Simulation summary

An yttrium–hydrogen defect pair (Y_Hf–H_i) in monoclinic HfO2 (spin magnetic moments of 1 and 0 μB in charge states -1 and -2, respectively, metastable in charge state -1) was studied in DD-r2SCAN + one-dimensional multiphonon theory with HSE06 coupling (remark: one charge is never the lowest (negative U); the pair isn't bound at some charges; depends on where the coupling is taken; such values missed their lab check badly, and real capture can be far faster), where its direct multiphonon electron capture cross-section at 300 K, charge state -1 equals 2.1e-19 cm².
Within r²SCAN, a substitutional magnesium impurity (MgMo) in cubic Mo (Im-3m, cubic) (supercell size: 108 sites) is found to have a net Bader charge of magnesium of 1.51 e, a minimum Mg-Mo distance of 2.78 Å, a Mg off-site displacement of 0.00 Å, a nearest-neighbour coordination of magnesium of 14, a defect relaxation volume of 0.9 Å^3 and a hydrostatic component of the elastic dipole, Tr(P)/3 of 1.6 eV.
A magnesium–manganese defect pair (MgGa–MnGa) in GaN (charge +1, spin 1, about Cs symmetry, nucleus: Ga with 4 N at 1.92 to 2.03 Å, 3.2 Å from the atom with the most spin, mean of 2 alike) was studied in r2SCAN on HSE06 geometries, where its ⁶⁹Ga nuclear quadrupole coupling eQV_zz/h equals 23.9 MHz and its integrated spin magnetization in the atom's Voronoi volume equals 0.009 electrons.
a Si•(Si₂O) dangling bond near the SiO2/Si0.75Ge0.25(001) interface with the Si0.75Ge0.25 held to the Si in-plane lattice (0.7 Å into the Si0.75Ge0.25 from interface 2, total charge +1, reaction: Si-H → H in one of that atom's back bonds) was studied in r²SCAN (remark: one path at one site in one model; the end is hardly a minimum; the same calculation in HSE06 missed its lab check), where its barrier height for the reverse reaction equals 0.00 eV.
Within RPBE on rescaled r2SCAN geometries, iodine at an interstitial site (I_i) in cubic CoSi (P2_13, cubic) (I_Si plus the kicked-out Si atom, p_HI = p_H2 = 1 bar, competing compounds not considered) (remark: not checked against measurements; the small cell strains the interstitial, raising its energy) is found to have a log₁₀ ceq (dissolved I atoms per host atom, T = 100 °C) of -156.9, a log₁₀ ceq (dissolved I atoms per host atom, T = 400 °C) of -89.4 and a log₁₀ ceq (dissolved I atoms per host atom, T = 800 °C) of -58.0.
Within rev-vdW-DF2, the reaction SiH2Cl2* → SiH2Cl* + Cl* on Si-terminated CoSi2(111) precovered with 5.4 Co per nm² (1.12 nm² cell) (remark: this method missed its lab check on clean surfaces' barriers; the barrier may be far too high, as the path may not begin at the reactant's lowest pose; the program warned about an electronic state) is found to have a reverse barrier height, Eb,rev, from products at infinite separation on the surface of 2.19 eV and an Ea,app (from the gas-phase reactant) of -0.57 eV.
Within RPBE//rev-vdW-DF2, Ni(CH3N(CH3)CH2C(CH3)O)(dmap) adsorbed on Al-terminated Ni2Al3(10-11) (dmap: 1-dimethylamino-2-propoxide) (remark: the same calculation in rev-vdW-DF2 missed its lab check; a bond is so stretched that an adsorbate may be little more than its pieces) is found to have an E_f [Ni(s)/CH4(g)/H2O(g)/NH3(g)/H2(g) references] of 10.02 eV.
Cleavage on the (111) plane of PbSe (Fm-3m) (cut between atomic planes 1.78 Å apart, with Se outermost on one side and Pb on the other) was studied in r²SCAN (remark: may depend on the slab's thickness), where its energy per unit area to pull the two halves far apart without relaxation equals 2.653 J/m2.
Within PBEsol, the band of the Si-O stretch of O bonded to Si and Zr (one mode per cell) at the reacting site before the step Zr-O-H* + Hf(NMe2)4 → Zr-O-Hf(NMe2)3* + HNMe2 (earlier: ZrCl4 binds at O-H and loses Cl as HCl, then H2O replaces the grafted group's Cl with OH, releasing HCl (three times)) on hydroxylated α-cristobalite SiO2(101) (single silanols, 4.9 OH/nm²) (1.6 nm² per periodic cell) (remark: such values missed their lab check in r2SCAN+rVV10) is found to have a harmonic vibrational frequency of 1007 cm⁻¹.
oxidation of the Ge-H bond of GeH2(GeH3)-H (Ge cluster model) by H2O2(aq) with HCl(aq) (3 extra waters included explicitly, relative to the preassociated etchant at 1 M, single-step oxidation path) was studied in PBE0-D3(BJ)/SMD//B3LYP-D4 (remark: this method missed its lab check; the change with temperature is unreliable; B3LYP-D4 and ωB97M-V disagree, so the saddle may be misplaced; ωB97M-V's barriers for Ge and SiGe are far above those from measured etch rates), where its log₁₀(k_TST/s⁻¹) per bond (80 °C, [preassociated etchant] = 1 M) equals -4.1.
A magnesium–nitrogen defect pair (MgIn–NO) in bixbyite In2O3 (Ia-3, cubic) (charge +2, spin 1, on the In site with 6 O at a mean 2.19 Å, about C1 symmetry, nucleus: O with 1 N at 1.26 Å and 1 Mg at 2.16 Å, 1.26 Å from the atom with the most spin) was studied in HSE06, where its ¹⁷O Fermi contact term equals -25.4 MHz, its ¹⁷O dipolar hyperfine coupling T (A∥ = a_iso + 2T) equals 25.7 MHz, its electric quadrupole interaction constant eQV_zz/h of O-17 equals -7.59 MHz, its asymmetry parameter η equals 0.01, its integrated spin magnetization in the atom's Voronoi volume equals 0.562 electrons and its l = 0 projected spin population in the atom's PAW sphere equals 0.009 electrons.
The reaction Sn* + 4 F* + CO(g) → Sn vacancy + SnF4(CO)(g) at a top Sn atom (originally bonded to 6 F) on (001) SnF4 (1.65 nm² slab cell) was studied in r2SCAN+rVV10 (remark: not checked against measurements), where its overall reaction energy, normalized per atom removed equals 4.21 eV.
Within r2SCAN on HSE06 geometries, Cd on In's site next to Cd on In's site in zinc-blende InP (F-43m) (charge -1, spin 1/2, about C2v symmetry, nucleus: In with 4 P at 2.54 to 2.57 Å, 4.88 Å from the atom with the most spin, mean of 4 alike) (remark: probably depends on the cell's size; the isotropic part lacks core polarization; in a test radical the isotropic part was over 25% off the all-electron value) is found to have an indium-115 isotropic HFC constant of -28.9 MHz and an anisotropic ¹¹⁵In hyperfine interaction constant b (A∥ = a + 2b) of -0.85 MHz.
A Ga atom (neighbours O at 1.84, 1.90, 1.96 and 1.96 Å; H at 1.70 Å; nearest metal Ga at 3.20 Å; 1.7 Å from the defect) at interstitial H (charge -1; as H on metal; nearest metals Ga at 1.7 Å, Ga at 1.8 Å, Ga at 2.7 Å, Ga at 2.9 Å and Zn at 3.2 Å) in amorphous indium gallium zinc oxide with an atomic ratio of In:Ga:Zn = 1:4:1 was studied in r²SCAN (remark: such values missed their lab check; a learned potential made the glass; usually not the lowest form at this charge), where its ⁷¹Ga C_Q equals 15.3 MHz and its electric field gradient asymmetry parameter equals 0.44.
the aqueous cleavage of the Si-C bond of SiH-CH2 at a corner of the cage Si4(CH2)6, whose other corners bear H (a cluster model of SiC) by acid hydrolysis with H3O⁺ (dissociative mechanism, 3 additional explicit waters, etchant concentration 1 mol/L) was studied in r2SCAN-D4/SMD//B3LYP-D4 (remark: this method missed its lab check; probably too high, as the hydronium must stay beside the bond), where its largest free energy barrier at 25 °C measured from the reactants or any preceding minimum equals 171.6 kJ/mol and its decadic logarithm of the Eyring–Polanyi rate per bond in s⁻¹ at 25 °C with etchant at 1 mol dm⁻³ equals -17.3.
The O atom (of those within 4 Å) whose 1s level changes most at an O vacancy (charge 0) in amorphous indium gallium zinc oxide with an atomic ratio of In:Ga:Zn = 3:1:2 was studied in LAK with a full core hole on r2SCAN geometries (remark: such values missed their lab check; a learned potential made the glass; some sites may ionize in a larger cell; some sites include a lasting rearrangement of the glass), where its O K-edge NEXAFS centroid position (528 to 548 eV, broadened by 1 eV, energy axis calibrated on the experimental ZnO peak, mean of 24 absorbing sites) equals 538.45 eV, its O K-edge absorption centroid (528–548 eV, 1 eV broadening, calibrated to the measured ZnO peak, minimum over 24 sites) equals 538.12 eV, its centre of gravity of the oxygen K-edge X-ray absorption from 528 to 548 eV, with 1 eV broadening and the energy scale set by the measured ZnO peak, largest of 24 site values equals 538.98 eV, its 1σ spread of the O K-edge absorption centroid over 24 sites equals 0.21 eV, its mean O K-edge absorption centroid energy of the 5 O atoms bonded to 3 In and 1 Zn (window 528–548 eV, broadening 1 eV, energy scale calibrated to the measured peak of ZnO) equals 538.44 eV and its O K-edge XAS centroid (528–548 eV, 1 eV broadening, calibrated to the measured ZnO peak, averaged over the 5 O sites bonded to 1 In, 1 Ga and 2 Zn) equals 538.46 eV.
Cl-precovered Rh(111) (6.0 Cl per nm²) with adsorbed N2 (slab cell with a surface area of 1.01 nm²) was studied in rev-vdW-DF2 (remark: this method missed its lab check on clean surfaces), where its adsorption energy E_ads (negative = bound) equals -0.62 eV and its adsorption energy relative to that on the clean surface (positive = destabilized) equals 0.02 eV.
Within HSE06 ΔSCF on r2SCAN+rVV10 geometries, a W atom (in F5W; bonded to 5 F, and to Si of the surface) of the adsorbed product of the step Si-H* + WF6 → Si-WF5* + HF on (2×1)-reconstructed Si0.5Ge0.5(100) with each dimer atom capped by a single H (adsorbate coverage of 0.82 per nm²) (remark: its lab check passed, but had no case like this; one random arrangement of the alloy; its calibration, in a metal, may not carry over; the product may have lower forms; less sure, as electrons probably drifted into a level that the hole pulls down; less sure for a transition metal in a compound) is found to have a W 4f7/2 BE (vs. E_vac of the adsorbate-free surface, one-point calibration to experiment) of 40.41 eV.
Within r2SCAN+rVV10, the band of the antisymmetric deformation of CH3 bonded to C (4 modes per cell) at the reacting site before the step ZnEt* → Zn* + Et* (earlier: ZnEt2 dissociates at its bond to Et) on bare Ir(111) (1.0 nm² cell) (remark: not checked against measurements; noisy force constants) is found to have an IIR per cell (E ⊥ surface) of 2.0 km/mol.
Within r²SCAN, Ge substituting for Al at the Σ5 (310)[001] symmetric tilt grain boundary in θ-CuAl2 (substituting for Al 3.5 Å from the boundary plane, one solute atom per 0.91 nm²) (remark: not checked against measurements) is found to have an energy of the segregated solute minus that of the solute on a substitutional site in bulk CuAl2 of -0.02 eV.
A surface Al atom (bonded to 4 O, and to N of the adsorbate; 1.8 Å below the adsorbate-free surface's top heavy atom) beside intact adsorbed Zr(NMe2)4 on amorphous Al2O3 with 7.2 OH per nm² (coverage 0.45 per nm²) was studied in r2SCAN+rVV10 (remark: one small patch, and a learned potential made the glass; the surface is metastable, as it has a lower form; at best metastable, as a reacted form is lower), where its d_min(Al–O) equals 1.83 Å, its distance from Al to its farthest bonded O neighbor equals 1.97 Å and its bond length between surface Al and adsorbate N equals 1.95 Å.
A Ta atom (in C6H19N3OTa; bonded to 3 N and O, and to 2 O of the surface) of the adsorbed product of the step O-Ta(NMe2)4* + H2O → O-Ta(NMe2)3(OH)* + HNMe2 (earlier: Ta(NMe2)5 binds at O-H and loses NMe2 as HNMe2) on amorphous Ta2O5 with 4.7 OH per nm² (coverage 0.79 per nm²) was studied in PBEsol ΔSCF on r2SCAN+rVV10 geometries (remark: its lab check passed, but had no case like this; one small patch, and a learned potential made the glass; the surface is metastable, as it has a lower form; its calibration, in a metal, may not carry over; the product may have lower forms; less sure for a transition metal in a compound), where its Ta 4f7/2 BE (vs. E_vac of the adsorbate-free surface, one-point calibration to experiment) equals 29.26 eV.
Si-H cleavage by NH2O⁻(aq) in SiH3-H (with 3 extra explicit water molecules and 1 M etchant, via an associative route) was studied in ωB97M-V/C-PCM//B3LYP-D4 (remark: this method missed its lab check; the change with temperature is unreliable), where its decadic logarithm of the Eyring–Polanyi rate per bond in s⁻¹ at 80 °C with etchant at 1 mol dm⁻³ equals 2.5.
Aluminum substituting for yttrium (AlY) in C-type Y2O3 (Y sublattice position coordinated by 6 O atoms, mean separation 2.28 Å, total spin magnetization 0 μB (charge state 0), 1 μB (charge state -1)) was studied in r²SCAN (remark: from an extrapolated curve; such values missed their lab check), where its reorganisation energy λ for q = -1, starting at the q = 0 equilibrium geometry equals 1.05 eV and its HR factor, q = -1, starting at the q = 0 geometry equals 28.